First-principles data

| Formula | Space group | System | Functional | Result |
|---|---|---|---|---|
| tetragonal Sr$_2$Ca$_2$Sb$_2$S | I4/mmm, tetragonal | - | MS1 | electron effective mass m* 0.29 m0 |
| tetragonal FeIr$_4$In$_3$ | P4/mmm, tetragonal | -2.4% equibiaxial strain in (001) | PBEsol | relative change in the (001) interplanar spacing 3.445 % |
| rhombohedral graphite (C) | - | ε_[11$\bar{2}$0] = +0.75%, uniaxial | vdW-DF2 | strain energy per atom 1.497 meV atom⁻¹; uniaxial tensile stress (negative in compression) 6.986 GPa |
| tetragonal PtNi$_6$Cu | P4/mmm, tetragonal | - | HSE06 | mean atomic volume 12 A^3/atom |
| TaVGe | I4/mmm | - | SevenNet-l3i5 (machine-learned potential) | G$_H$ 38.16 GPa; polycrystalline Young's modulus (Hill) 107.1 GPa; elastic stiffness coefficient c$_{11}$ 205.2 GPa; elastic stiffness coefficient c$_{12}$ 196.3 GPa; elastic stiffness coefficient c$_{13}$ 134.0 GPa; elastic stiffness coefficient c$_{33}$ 337.4 GPa |
| orthorhombic Ni$_3$Cu | Pmmn, orthorhombic | - | PBEsol | net magnetization 0.4 Bohr magnetons per atom |
| tetragonal KLiMoO$_4$ | I$\bar{4}$, tetragonal | - | HSE06 | D$_{calc}$ 2.545 g/cm^3; mean nearest-neighbour distance 1.936 Å; lattice parameter a 5.672 Å; lattice parameter c 8.354 Å; average of the 4 shortest interatomic distances from the Mo site 1.758 Å |
| trigonal Fe$_3$Ir$_2$Ni$_5$ | P3m1, trigonal | - | r2SCAN | mean density of states in a window of roughly ±0.2 eV centred on E$_F$ 1.140 states/eV per atom; spin polarization around the Fermi energy -50.71 %; largest local magnetic moment (spin contribution) 2.852 μB |
| monoclinic Sc$_4$PbAsTe$_2$ | P2/m, monoclinic | - | PBEsol | mean density of states in a window of roughly ±0.2 eV centred on E$_F$ 0.408 states/eV per atom; G$_H$ 40.34 GPa; polycrystalline Young's modulus (Hill) 101.9 GPa; Poisson's ratio (Hill) 0.264; polycrystalline longitudinal sound velocity 4.464 km/s; v$_t$ (polycrystal) 2.530 km/s |
| cubic SrMgYTaO$_6$ | F$\bar{4}$3m, cubic | cell parameters taken from BaMgYTaO$_6$ | sX-LDA | computed E$_g$ 4.4 eV |
| orthorhombic ScSnH$_5$ | Immm, orthorhombic | - | PBEsol | mean atomic volume 13 A^3/atom |
| monoclinic CaLa$_3$Pt$_2$Si$_2$ | Cm, monoclinic | - | PET-MAD-S 1.6 (machine-learned potential) | G$_H$ 21.21 GPa; polycrystalline Young's modulus (Hill) 57.27 GPa; largest normal-mode wavenumber at the simulation cell's Brillouin-zone center 287.2 cm-1; E − E(Pm ordering) 2.674 meV atom⁻¹; Poisson's ratio (Hill) 0.350; polycrystalline longitudinal sound velocity 3.519 km/s |